With DFT-HSE06, we obtain for Hf2NbGe2 (P4/mbm, tetragonal) (in the Ti2NbGe2 lattice) a calculated E_g of 0.00 eV. Calculations on lead orthosilicate (Pnma, orthorhombic) (external pressure of 2.5 GPa) with WC yield a calculated E_g of 3.02 eV. With PBEsol+D3(BJ), we obtain for bismuth oxyselenide (I4/mmm, tetragonal) a calculated E_g of 0.39 eV. Calculations on CuAlS2 (R-3m) with DFT-HSE06 yield a calculated E_g of 2.55 eV. Experiment gives CuAlS2 (chalcopyrite, I-42d) a band gap of 3.5 eV. With DFT-HSE06, we obtain for SiSb2Te4 (R3m, rhombohedral) (30% unlike-species pairs, R3m ordering) a calculated E_g of 0.26 eV. Calculations on Co2Ir2CuRu2 (Pm, monoclinic) with PBEsol+DMFT yield a calculated E_g of 0.00 eV. Calculations on Hf3S2SeTe3 (R3, rhombohedral) with BEEF-vdW yield a calculated E_g of 0.00 eV. With DFT-r2SCAN, we obtain for AsInPbCl6 (P312) (on the lattice of ScInPbCl6) a calculated E_g of 2.18 eV. Calculations on AsSe (P21/c) with HSE06+D3(BJ) yield a calculated E_g of 1.82 eV. Experimentally, AsSe (amorphous) has an optical gap of 1.55 eV (298 K, glass; edge at 15% transmission, 0.178 cm thick (absorption about 8 cm-1), optical transmission). With GW (G₀W₀@PBEsol), we obtain for PdS2O5 (C2/c, monoclinic) (biaxial ε_∥ = +1.2%, (010) plane) a calculated E_g of 2.52 eV. Calculations on SeO3 (R-3c) with DFT (LDA) yield a calculated E_g of 0.82 eV. Calculations on C5H5NTe3 (P-1, triclinic) with PBE0-1/3 yield a calculated E_g of 1.69 eV.